crystal	functional	remark	result
film of VSi2 on AlN(000-1)	r2SCAN with HSE06 band edges	this method failed its lab check	Schottky barrier Φ_n 1.86 eV; Schottky barrier Φ_p 3.75 eV
Fddd Sc2Se3(001) on Ia-3 La2O3(110)	r2SCAN+rVV10	-	work of separation W_sep 1.20 J/m2; shortest nearest-neighbor distance across the interface 1.91 angstrom; interface dipole barrier 2.07 eV